First-principles data

Task: estimate the transition-state theory on r2SCAN+rVV10 result for the reaction O-H* + O-SiCl3* → (O)2SiCl2* + HCl (later ligand exchange; following O-H* + SiCl4 → O-SiCl3* + HCl; the grafted Si is bonded to one O of the surface) on α-cristobalite SiO2(101) with 4.9 single silanols per nm² (1.63 nm² cell) (remark: this method missed its lab check on barriers).
Answer: log10 k (k in s⁻¹) at 100 °C -6.7, log10 k (k in s⁻¹) at 200 °C -2.8, log10 k (k in s⁻¹) at 300 °C -0.3 and log10 k (k in s⁻¹) at 400 °C 1.4

Q: What does transition-state theory on RPBE//r2SCAN+rVV10 give for the etch step (*Si)(*SiH)2SiI + I(g) → (*SiH)2SiI2 + *Si• (I• breaking the Si-Si back bond) on Si(110) capped by a monolayer of H, one on each topmost Si (1.25 nm² cell) (remark: r2SCAN+rVV10 missed its lab check on barriers; semilocal DFT tends to lower or remove radicals' barriers)?
A: The log10 of the surface reaction rate constant in s⁻¹ at 25 °C, from the adsorbed state is -2.1, the log10 of the surface reaction rate constant in s⁻¹ at 250 °C, from the adsorbed state is 4.4 and the log10 of the surface reaction rate constant in s⁻¹ at 600 °C, from the adsorbed state is 7.9.

Task: estimate the transition-state theory on HSE06-D3(BJ)//r2SCAN+rVV10 with a ωB97M-V cluster correction result for the etch step (*Ge)GeF3 → *GeF + GeF2(g) (GeF2 leaving; once the site has reacted with 2 HF) on Ge(100)(2×1) with two H atoms per dimer (one on each Ge) (1.28 nm² cell) (remark: r2SCAN+rVV10 missed its lab check on barriers).
Answer: log₁₀ k at 25 °C (barrier crossing, k in s⁻¹) -4.0, log₁₀ k at 250 °C (barrier crossing, k in s⁻¹) 3.5 and log₁₀ k at 600 °C (barrier crossing, k in s⁻¹) 7.5

Q: What does transition-state theory on rev-vdW-DF2//r2SCAN+rVV10 give for the etch step (*Ge)(*GeH)(*Si)Si(OH) + H2O(g) + H2O(g) → (*Ge)(*Si)Si(OH)2 + *GeH2 + H2O(g) (H2O breaking the Si-Ge dimer bond, with a second H2O as the proton's relay) on (100) surface of Si0.5Ge0.5 in the 2×1 reconstruction with one H at each end of every dimer (at the Si that starts bonded to O at 1.66, Si at 2.36, Ge at 2.40 and Ge at 2.46 Å, whose 2.46 Å bond breaks, 1.22 nm² cell) (remark: r2SCAN+rVV10 missed its lab check on barriers; one random arrangement of the alloy; the saddle may be that of another motion)?
A: The log10 k (k in s⁻¹, reaction from the adsorbed state, 25 °C) is -2.9, the log10 k (k in s⁻¹, reaction from the adsorbed state, 250 °C) is 3.1 and the log10 k (k in s⁻¹, reaction from the adsorbed state, 600 °C) is 6.3.

Task: estimate the transition-state theory on RPBE//r2SCAN+rVV10 result for the etch step (*N)2SiF2 + HF(g) + H2O(g) → (*N)SiF3 + *NH + H2O(g) (HF breaking the Si-N back bond, with H2O as the proton's relay; once the site has reacted with 1 HF; the site also has a dative bond to *NH2) on β-Si3N4(0001) passivated by 6.0 NH2 and 6.0 NH per nm² (1.50 nm² cell) (remark: r2SCAN+rVV10 missed its lab check on barriers; a higher saddle may lie on the way; a lower path may exist).
Answer: log10 of the surface reaction rate constant in s⁻¹ at 25 °C, from the adsorbed state -14.6, log10 of the surface reaction rate constant in s⁻¹ at 250 °C, from the adsorbed state -2.8 and log10 of the surface reaction rate constant in s⁻¹ at 600 °C, from the adsorbed state 3.5